First-principles data

* tetragonal Hf$_3$Te$_2$ (space group No. 139): rVV10 D(E) averaged from about 0.2 eV below to about 0.2 eV above E$_F$ 0.564 states/eV per atom
* rhombohedral Sn$_3$Ni$_2$ (space group No. 167), (0001) surface, thickness t = 10.9 Å: PBEsol D(E) averaged from about 0.2 eV below to about 0.2 eV above E$_F$ 0.634 states/eV per atom
* Ag3TeS3 (space group P21/m), (001) surface, 8.1 Å film: r2SCAN+SOC D(E) averaged from about 0.2 eV below to about 0.2 eV above E$_F$ 0.288 states/eV per atom
* ZnIr2Sn2 (space group P-3m1): PBEsol D(E) averaged from about 0.2 eV below to about 0.2 eV above E$_F$ 0.419 states/eV per atom, arithmetic mean of the Voigt and Reuss shear moduli 55.86 GPa, E$_{Hill}$ 150.0 GPa, elastic stiffness coefficient c$_{11}$ 217.7 GPa, elastic stiffness coefficient c$_{12}$ 129.1 GPa, elastic stiffness coefficient c$_{13}$ 116.4 GPa
* orthorhombic InZr$_4$Sc (space group No. 65), (010) surface, thickness t = 7.1 Å: HSE06 D(E) averaged from about 0.2 eV below to about 0.2 eV above E$_F$ 1.537 states/eV per atom
* Pd3NiCu2 (space group P4/mmm), (110) surface, 6.2 Å film: HSE06 D(E) averaged from about 0.2 eV below to about 0.2 eV above E$_F$ 0.195 states/eV per atom, spin polarization near the Fermi level -6.51 %, largest local magnetic moment (spin contribution) 1.541 Bohr magnetons
* cubic InSrBa (space group No. 216): mTASK D(E) averaged from about 0.2 eV below to about 0.2 eV above E$_F$ 1.399 states/eV per atom, mean Fermi velocity ⟨v$_F$⟩ 2.115 10⁵ m/s
* monoclinic AlAg$_3$ (space group No. 15), (001) surface, thickness t = 7.0 Å: r²SCAN (remark: doubtful) D(E) averaged from about 0.2 eV below to about 0.2 eV above E$_F$ 0.415 states/eV per atom
* orthorhombic RhMg$_2$ (space group No. 63), (110) surface, thickness t = 12.4 Å: r2SCAN+rVV10 D(E) averaged from about 0.2 eV below to about 0.2 eV above E$_F$ 0.378 states/eV per atom
* hexagonal In$_2$ZnMg$_6$ (space group No. 189), (10$\bar{1}$0) surface, thickness t = 21.0 Å: r2SCAN+rVV10 (remark: doubtful) D(E) averaged from about 0.2 eV below to about 0.2 eV above E$_F$ 0.372 states/eV per atom
* orthorhombic Ir$_6$TiMg$_5$ (space group No. 71), (001) surface, thickness t = 13.0 Å: r²SCAN D(E) averaged from about 0.2 eV below to about 0.2 eV above E$_F$ 0.434 states/eV per atom
* rhombohedral Al$_4$Cu (space group No. 166), (10$\bar{1}$1) surface, thickness t = 4.9 Å: LDA (remark: doubtful) D(E) averaged from about 0.2 eV below to about 0.2 eV above E$_F$ 0.389 states/eV per atom
* monoclinic SnWS$_2$Se$_2$ (space group No. 8), two-dimensional (2D) nanosheet, 1L: rVV10 D(E) averaged from about 0.2 eV below to about 0.2 eV above E$_F$ 0.326 states/eV per atom
* tetragonal Sn$_2$Pd$_4$Ca (space group No. 140), (101) surface, thickness t = 14.5 Å: HSE06 D(E) averaged from about 0.2 eV below to about 0.2 eV above E$_F$ 0.293 states/eV per atom
* rhombohedral IrFe$_3$ (space group No. 166): HSE06 D(E) averaged from about 0.2 eV below to about 0.2 eV above E$_F$ 0.246 states/eV per atom, spin polarization near the Fermi level 12.36 %, largest local magnetic moment (spin contribution) 3.142 Bohr magnetons
* monoclinic Ta$_2$Ti$_3$C$_4$ (space group No. 12), (001) surface, thickness t = 19.6 Å: r2SCAN+SOC D(E) averaged from about 0.2 eV below to about 0.2 eV above E$_F$ 0.398 states/eV per atom
* tetragonal RhCaAsF (space group No. 129), (100) surface, thickness t = 10.0 Å: SOGGA D(E) averaged from about 0.2 eV below to about 0.2 eV above E$_F$ 0.232 states/eV per atom
* tetragonal MnSc$_2$Ge$_2$ (space group No. 127), (100) surface, thickness t = 6.5 Å: r2SCAN+rVV10 (remark: not the ground state) D(E) averaged from about 0.2 eV below to about 0.2 eV above E$_F$ 0.654 states/eV per atom, largest local magnetic moment (spin contribution) 4.208 Bohr magnetons
* orthorhombic Al$_2$CoMn$_2$B$_2$ (space group No. 65), (100) surface, thickness t = 4.3 Å: HSE06 D(E) averaged from about 0.2 eV below to about 0.2 eV above E$_F$ 0.205 states/eV per atom, spin polarization near the Fermi level 41.42 %, largest local magnetic moment (spin contribution) 3.616 Bohr magnetons
* hexagonal Ga$_2$Cu$_3$Y (space group No. 194), (10$\bar{1}$0) surface, thickness t = 7.1 Å: HISS D(E) averaged from about 0.2 eV below to about 0.2 eV above E$_F$ 0.289 states/eV per atom
* hexagonal Hg$_2$U (space group No. 191), (11$\bar{2}$0) surface, thickness t = 10.1 Å: HSE06 D(E) averaged from about 0.2 eV below to about 0.2 eV above E$_F$ 0.557 states/eV per atom, spin polarization near the Fermi level -21.89 %, largest local magnetic moment (spin contribution) 2.751 Bohr magnetons
* L12 Cu$_3$Pd: mBEEF D(E) averaged from about 0.2 eV below to about 0.2 eV above E$_F$ 0.373 states/eV per atom, mean Fermi velocity ⟨v$_F$⟩ 7.128 10⁵ m/s
* MoRu2Ni, (100) film, about 8 Å thick ({11-20} on the underlying hexagonal axes), with Cu for the outermost Ni: PBEsol D(E) averaged from about 0.2 eV below to about 0.2 eV above E$_F$ 1.112 states/eV per atom
* orthorhombic TiNi (space group No. 62), (010) surface, thickness t = 4.1 Å: HSE06 D(E) averaged from about 0.2 eV below to about 0.2 eV above E$_F$ 0.669 states/eV per atom
* tetragonal ordered W$_{0.5}$Mo$_{0.5}$Pt$_2$ (space group No. 123), (110) surface, thickness t = 7.8 Å: HISS+SOC D(E) averaged from about 0.2 eV below to about 0.2 eV above E$_F$ 0.588 states/eV per atom
* monoclinic Sn$_4$AgAuNi$_2$ (space group No. 12): PBEsol D(E) averaged from about 0.2 eV below to about 0.2 eV above E$_F$ 0.443 states/eV per atom, arithmetic mean of the Voigt and Reuss shear moduli 39.72 GPa, E$_{Hill}$ 105.9 GPa, ν (Hill average) 0.333, polycrystalline longitudinal sound velocity 4.052 km s⁻¹, transverse elastic wave velocity in the polycrystal 2.027 km s⁻¹
* Sc6Sn2N (space group Fm-3m), (111) surface, 5.1 Å film: r2SCAN+D3(BJ)-ATM D(E) averaged from about 0.2 eV below to about 0.2 eV above E$_F$ 1.130 states/eV per atom
* rhombohedral AlCu$_3$Ag$_4$ (space group No. 160): r²SCAN D(E) averaged from about 0.2 eV below to about 0.2 eV above E$_F$ 0.278 states/eV per atom
* tetragonal FeRu$_2$Nb (space group No. 123), (110) surface, thickness t = 11.0 Å: PBEsol D(E) averaged from about 0.2 eV below to about 0.2 eV above E$_F$ 0.913 states/eV per atom, spin polarization near the Fermi level -6.02 %, largest local magnetic moment (spin contribution) 3.072 Bohr magnetons
* tetragonal Fe$_2$NbTi$_3$ (space group No. 123), (110) surface, thickness t = 4.1 Å: MGGAC D(E) averaged from about 0.2 eV below to about 0.2 eV above E$_F$ 0.936 states/eV per atom
* TaNb4Ge3 (space group I4/mcm), (101) surface, 9.1 Å film: HSE06 D(E) averaged from about 0.2 eV below to about 0.2 eV above E$_F$ 0.411 states/eV per atom
* trigonal Ni$_3$Sr$_2$ (space group No. 164), (10$\bar{1}$0) surface, thickness t = 10.5 Å: r2SCAN+rVV10 (remark: doubtful: the cells may be in different spin or electronic states, so their differences needn't come from the stated change) D(E) averaged from about 0.2 eV below to about 0.2 eV above E$_F$ 1.131 states/eV per atom